| formula | case | method | mean bond length from Y to the ligand's carboxyl O [Å] | mean bond length from Y to water [Å] | number of hydrogen bonds donated to the outer waters | number of hydrogen bonds accepted from the outer waters |
|---|---|---|---|---|---|---|
| aqueous-phase [Y(C2O4)2(H2O)4]− | dodecahedral, singlet, ligand bound by 4 carboxyl O; ligand, in any protonation state: oxalate | B3LYP-D4/C-PCM with 12 explicit outer waters | 2.366 | 2.438 | 8 | 11 |